Computed values

1. SrNbWO6 in P4mm, tetragonal: r2SCAN formation energy from the elements -2.83 eV atom⁻¹
2. Hf2Ag3B3 in Cmcm: r2SCAN formation energy from the elements -0.59 eV atom⁻¹
3. LaRhH3 in Pm-3m: r2SCAN elastic shear modulus 23 GPa, Young's modulus 64 GPa
4. InTa3N6 in C2/m, monoclinic: r2SCAN formation energy from the elements -0.98 eV atom⁻¹
5. MnFeZr2O5N in P31m, trigonal: r²SCAN+U magnetization M 0.00 μ_B/atom
6. TiAu2 in I4/mmm, tetragonal: r2SCAN magnetization M 0.00 μ_B/atom
7. perovskite barium zirconium trisulfide in Pnma, orthorhombic: r²SCAN+rVV10 density ρ 4.34 g/cm^3, energy above the convex hull of competing phases -32 meV per atom, cohesive energy 5.65 eV atom⁻¹
8. Sr3La2Sb4 in P2_12_12_1, orthorhombic: r2SCAN magnetization M 0.00 μ_B/atom
9. NaCaBi (101) surface in P4/nmm, tetragonal: r2SCAN surface energy γ 0.51 J/m^2
10. Rh2CCl2 in P-3m1, (10-10) surface: r2SCAN (remark: perhaps lowered by a distortion) surface energy γ 0.31 J/m^2
11. Al2IrO5 in C2/c, monoclinic: r2SCAN (remark: the magnetic order is undecided) max. atomic moment 0.06 μB, μ0M 0.02 T, modulus of the electron spin polarization P(EF) 3 %, energy of the lowest non-ferromagnetic order relative to the ferromagnetic state 0.0 meV per magnetic atom
12. Co3Si5 (10-14) surface in R-3m, rhombohedral, spin polarization neglected: r2SCAN E_vac − EF 4.94 eV
13. CuIn3O6 in Ia-3: r2SCAN bulk modulus K 166 GPa
14. KNa2CdBiO in Cmcm: r²SCAN+rVV10 formation energy from the elements -0.80 eV atom⁻¹
15. Ti2As in P6_3/mmc, hexagonal: r²SCAN+rVV10 formation energy from the elements -0.43 eV atom⁻¹
16. B6OS6 in P-3m1, trigonal: HSE06 calculated minimum direct band gap 4.21 eV
17. Y2Zn2O5 in P2_1/c, monoclinic: r2SCAN calculated minimum direct band gap 1.91 eV
18. Zr3B2 in P4/mbm, tetragonal: r2SCAN volume per atom 15.2 Å³/atom
19. InZr3N5 in P-1: r2SCAN volume per atom 13.7 Å³/atom
20. Cu3Sc5S4 in R-3m, rhombohedral: r2SCAN formation energy from the elements -1.36 eV atom⁻¹
21. Ca3La12Ni5N15 (30-1) surface in P2, monoclinic: r2SCAN E_vac − EF 2.32 eV
22. Ca9Nb7O24 in R-3, rhombohedral: PBEsol volume per atom 12.4 Å³/atom
23. CoGa2Se3 in R-3m, rhombohedral: r²SCAN+rVV10 max. atomic moment 1.91 μB, μ0M 0.00 T
24. NiTe2 in Pnnm, (210) surface, no spin: r²SCAN+rVV10 surface energy γ 0.41 J/m^2